Computed values

NiAs-type titanium monosulfide, -0.8% biaxial strain in the (10-10) plane / MACE-MPA-0 (machine-learned potential) (remark: without LO-TO splitting) / highest phonon wavenumber at q = 0 (without LO–TO splitting): 349 cm^-1